DFT results

DFT-LDA gives BiY2O2 (I4/mmm, no. 139) (remark: without LO-TO splitting) a highest zone-center phonon frequency of 559 cm⁻¹.